formula	space group	case	theory	result
NbSiC2	P63mc, #186	at 5 GPa	DFT (PBEsol)	atomic volume 11.9 Å³/atom
ZnSnO2	P4mm	at 1.5 GPa	vdW-DF-cx	atomic volume 15.4 Å³/atom
InS	P63/mmc, #194	initialized in the NiAs-type phase	DFT (PBEsol)	density of electronic states g(E) within roughly 0.2 eV on either side of the Fermi level 0.317 states/eV per atom; average electron speed at the Fermi level 7.460 10⁵ m/s
GaAl3P4	Cm, #8	-	HSE06@PBE	calculated min. direct gap 2.643 eV
Al2InGaO6	R3, #146	-	DFT (PBEsol)	effective mass of electrons 0.29 m_0
NaAg3H4	Pmmm, #47	-	DFT (PBE)	density of electronic states g(E) within roughly 0.2 eV on either side of the Fermi level 0.074 states/eV per atom
CoAgCu2	R3m, #160	-	DFT (PBE)	density of electronic states g(E) within roughly 0.2 eV on either side of the Fermi level 0.612 states/eV per atom; average electron speed at the Fermi level 4.595 10⁵ m/s; spin polarisation near the Fermi level -51.97 %; largest local magnetic moment (spin contribution) 1.784 μB
Ir2NbVO8	Pmmm, #47	-	DFT (PBEsol)	atomic volume 10.7 Å³/atom
D019 Ni3Al	-	-	DFT (PBEsol)	atomic volume 10.9 Å³/atom
CdHgSTe	P3m1, #156	+0.8% isotropic strain within the (0001) plane	DFT (PBEsol)	lowest zone-center optical phonon frequency (negative if imaginary) 23.07 1/cm
TiTaWCo9	P3m1, #156	-2.4% strain applied along the [0001] axis	DFT (r2SCAN)	mean lateral strain ε_lat 0.541 %
In2Ga2P3As	R3m, #160	-1.5% isotropic strain within the (0001) plane	PET-OMat-S+D3(BJ) (machine-learned potential)	E_strain 4.873 meV/atom; average in-plane normal stress (+ tensile, − compressive) -2.194 GPa
Cr4MnFeB4	P4/m, #83	-	DFT (LDA)	magnetic moment per atom 0.20 Bohr magnetons per atom
m-ZrO2	-	at 8 GPa	DFT (PBEsol)	maximum first-shell bond length around oxygen 2.190 Å; ΔV/V0 -5.271 %
NbNBr	P-3m1, #164	-	DFT (LDA)	enthalpy of formation -0.79 eV per atom
InAl2Sb3	P3m1, #156	-	DFT (PBEsol)	atomic volume 31.0 Å³/atom